Within RPBE on r²SCAN geometries, Mg at an interstitial site (Mgᵢ) in MoC (P6̄m2, No. 187) (remark: not checked against measurements) is found to have a solution energy (against bulk Mg) of 8.04 eV.
Fe at an interstitial site (Feᵢ) in Ni₂Si (Pnma, No. 62) was studied in optB86b-vdW on r²SCAN geometries (remark: not checked against measurements; it pushes an atom of Ni off its site), where its solution energy (against bulk Fe) equals 3.20 eV.
Within r²SCAN+rVV10 on r²SCAN geometries, an extra Mo atom in amorphous As2Se3 (charge +4, Fermi level at mid-gap, mean over cells' lowest sites) (remark: not checked against measurements; a learned potential made the glass; the guest binds to a flaw of the glass in some cells) is found to have a solution energy (against bulk Mo) of 2.42 eV and a solution energy (against a free Mo atom) of -3.57 eV.
Nb on Ti's site in TiTaN2 (I41/amd) (an ordered alloy) was studied in PBEsol on r²SCAN geometries (remark: not checked against measurements), where its solution energy (against bulk Nb and bulk Ti) equals 1.95 eV.
Within r2SCAN meta-GGA, Sn on Zr's site in ZrB2 (P6/mmm) (remark: not checked against measurements; may not be converged with the cell's size) is found to have a solution energy (against bulk Sn and bulk Zr) of 6.68 eV.
C-site Be (Be_C) in TiC (Fm3̄m, No. 225) was studied in optB86b-vdW on r²SCAN geometries (remark: not checked against measurements), where its solution energy (against bulk Be and diamond) equals 2.81 eV.
an extra Mo atom in amorphous GeSe (charge +1, Fermi level at mid-gap, mean over cells' lowest sites) was studied in DD-PBE0 on r²SCAN geometries (remark: not checked against measurements; a learned potential made the glass; an electronic state is unsure), where its solution energy (against a free Mo atom) equals -5.37 eV.
Within PBEsol on r²SCAN geometries, N-site Sn (Sn_N) in VN (P6̄m2, No. 187) (chemical-potential range limited by precipitation of the pure elements or by vacancies forming spontaneously, without other compounds as competing phases) (remark: not checked against measurements) is found to have a solution energy (V-rich, Sn from bulk Sn) of 9.94 eV and a solution energy (N-rich, Sn from bulk Sn) of 12.70 eV.
Within r2SCAN meta-GGA, Si-site Nb (Nb_Si) in CoSi₂ (Fm3̄m, No. 225) (remark: not checked against measurements) is found to have a solution energy (against bulk Nb and bulk Si) of 0.58 eV.
Al on Ag's site in Ag (Fm-3m) was studied in RPBE on r²SCAN geometries (remark: not checked against measurements), where its solution energy (against bulk Al) equals -0.05 eV.
Within RPBE on rescaled r²SCAN geometries, I at an interstitial site (Iᵢ) in RuAl (Pm3̄m, No. 221) (I at its most stable position, relative to I2 gas) (remark: not checked against measurements; the lowest interstitial has a host atom off its site, which may take a high barrier to reach; the small cell strains the interstitial, raising its energy) is found to have a solution energy (without zero-point energy) of 8.29 eV and a solution energy (with zero-point energy from r2SCAN) of 8.32 eV.
One H2 molecule in amorphous-phase Ta₃N₅ (deepest energy well in a single cell, centered 2.44 Å from the closest atom of the undisturbed matrix, with a closest contact of 2.24 Å between H and N) was studied in r²SCAN on r²SCAN+rVV10 geometries (remark: not checked against measurements; a learned potential made the glass; for the intact gas, which may also react with the glass), where its solution energy (from the free gas, negative if bound) equals 0.00 eV.
One Ne atom in amorphous Ta2O5 (at one cell's lowest site, centred 2.82 Å from the nearest atom of the undisturbed glass, closest contact Ne to O 2.83 Å) was studied in rev-vdW-DF2 on r²SCAN+rVV10 geometries (remark: not checked against measurements; a learned potential made the glass), where its solution energy (from the free gas, negative if bound) equals -0.04 eV.
Within PBEsol on r²SCAN geometries, Ta-site Ge (Ge_Ta) in TaN (P6̄2m, No. 189) (lowest of the nonequivalent sites, elemental-reference or zero-vacancy-energy bounds for the rich limits, equilibrium with other compounds disregarded) (remark: not checked against measurements; may not be converged with the cell's size) is found to have a solution energy (Ta-rich, Ge from bulk Ge) of 3.36 eV and a solution energy (N-rich, Ge from bulk Ge) of 0.67 eV.
Within PBEsol on r²SCAN geometries, N-site Be (Be_N) in Ti₂AlN (P6₃/mmc, No. 194) (remark: not checked against measurements) is found to have a solution energy (against bulk Be and N2) of 5.82 eV.
Co on Mo's site in Mo3Al (Pm-3n) (rich limits set by the pure elements or spontaneous vacancies, ignoring other compounds) was studied in PBEsol on r²SCAN geometries (remark: not checked against measurements), where its solution energy (Mo-rich, Co from bulk Co) equals 1.05 eV and its solution energy (Al-rich, Co from bulk Co) equals 0.73 eV.
Within RPBE on r²SCAN geometries, Mo-site Mn (Mn_Mo) in MoP (P6̄m2, No. 187) (chemical-potential range limited by precipitation of the pure elements or by vacancies forming spontaneously, without other compounds as competing phases) (remark: not checked against measurements) is found to have a solution energy (Mo-rich, Mn from bulk Mn) of 0.83 eV and a solution energy (P-rich, Mn from bulk Mn) of -0.43 eV.
The N–vacancy complex in Os (P6₃/mmc, No. 194) (N coordinated by 3 Os, vacancy formation energy included, N from NH₃ releasing H₂) was studied in r²SCAN+rVV10 on rescaled r²SCAN geometries (remark: not checked against measurements), where its solution energy (without zero-point energy) equals 5.41 eV and its solution energy (with zero-point energy from r2SCAN) equals 4.99 eV.
Within r²SCAN+rVV10 on r²SCAN geometries, an extra Co atom in amorphous silicon oxycarbide with 9% C and no H (charge 0, mean over cells' lowest sites) (remark: not checked against measurements; the glass is a bond-switching model) is found to have a solution energy (against bulk Co) of 2.26 eV and a solution energy (against a free Co atom) of -2.63 eV.
amorphous GeS₂ with one added Co atom (total charge +2, EF halfway between the band edges, sample mean over cells with the metal at each cell's lowest-energy site) was studied in r²SCAN+rVV10 on r²SCAN geometries (remark: not checked against measurements; a learned potential made the glass; the guest binds to a flaw of the glass in some cells), where its solution energy (against bulk Co) equals 1.44 eV and its solution energy (against a free Co atom) equals -3.45 eV.
Within RPBE on r²SCAN geometries, an extra V atom in amorphous W36Si14N50 (relaxed from the largest voids, mean over sites) (remark: not checked against measurements; a learned potential made the glass; the glass settled further at some sites) is found to have a solution energy (against bulk V) of -0.39 eV.
Ta-site In (In_Ta) in Ta₂AlC (P6₃/mmc, No. 194) was studied in PBEsol on r²SCAN geometries (remark: not checked against measurements), where its solution energy (against bulk In and bulk Ta) equals 3.58 eV.
Al-site Pd (Pd_Al) in Ti₂AlC (P6₃/mmc, No. 194) was studied in PBEsol on r²SCAN geometries (remark: not checked against measurements), where its solution energy (against bulk Pd and bulk Al) equals 0.51 eV.
Cl at an interstitial site (Clᵢ) in Mo₂C (Pbcn, No. 60) (lowest-energy Cl interstitial, CN = 6 Mo + 3 C, off-lattice displacement of host C, reference reaction: HCl gives up Cl and forms H₂) was studied in r2SCAN meta-GGA (remark: not checked against measurements; the lowest interstitial has a host atom off its site, which may take a high barrier to reach; in the undisturbed crystal it would dissolve less, bind to vacancies more strongly and perhaps move faster), where its solution energy (without zero-point energy) equals 5.85 eV and its solution energy (with zero-point energy) equals 5.87 eV.
He trapped at a vacancy in Pd (Fm-3m) (He next to 12 Pd, including the vacancy's formation, He taken from He gas) was studied in r²SCAN+rVV10 on rescaled r²SCAN geometries (remark: not checked against measurements; run without spin, though r2SCAN would give the crystal moments), where its solution energy (without zero-point energy) equals 2.40 eV and its solution energy (with zero-point energy from r2SCAN) equals 2.46 eV.
One triplet O2 molecule in amorphous-phase CaMgSi₂O₆ (deepest energy well in a single cell, centered 1.71 Å from the closest atom of the undisturbed matrix, with a closest contact of 2.46 Å between O and Ca) was studied in PBE0-D3(BJ) on r²SCAN+rVV10 geometries (remark: not checked against measurements; a learned potential made the glass; bonds of the glass change; the search can miss sites where the gas takes an electron or reacts), where its solution energy (from the free gas, negative if bound) equals 0.75 eV.
W-site Ir (Ir_W) in WN (Pm3̄m, No. 221) (chemical-potential range limited by precipitation of the pure elements or by vacancies forming spontaneously, without other compounds as competing phases) was studied in r2SCAN meta-GGA (remark: not checked against measurements), where its solution energy (W-rich, Ir from bulk Ir) equals 2.11 eV and its solution energy (N-rich, Ir from bulk Ir) equals 1.15 eV.
Within RPBE on r²SCAN geometries, Ni-site Cd (Cd_Ni) in NiSi (Pnma, No. 62) (remark: not checked against measurements) is found to have a solution energy (against bulk Cd and bulk Ni) of 3.46 eV.
Within r²SCAN+rVV10 on rescaled r²SCAN geometries, O trapped at a vacancy of Ni in NiSi2 (Fm-3m) (O next to 2 Si, including the vacancy's formation, O taken from O2 gas, removed Ni referred to the pure element) (remark: not checked against measurements) is found to have a solution energy (without zero-point energy) of 0.31 eV and a solution energy (with zero-point energy from r2SCAN) of 0.35 eV.
Within RPBE on r²SCAN geometries, Nb-site Pd (Pd_Nb) in NbAl₃ (I4/mmm, No. 139) (remark: not checked against measurements) is found to have a solution energy (against bulk Pd and bulk Nb) of 0.51 eV.
Rh at an interstitial site (Rhᵢ) in Ti (P6₃/mmc, No. 194) was studied in optB86b-vdW on r²SCAN geometries (remark: not checked against measurements), where its solution energy (against bulk Rh) equals 0.55 eV.
Within r2SCAN meta-GGA, W-site Cd (Cd_W) in W₂C (P3̄1m, No. 162) (chemical-potential range limited by precipitation of the pure elements or by vacancies forming spontaneously, without other compounds as competing phases) (remark: not checked against measurements) is found to have a solution energy (W-rich, Cd from bulk Cd) of 2.54 eV and a solution energy (C-rich, Cd from bulk Cd) of 2.50 eV.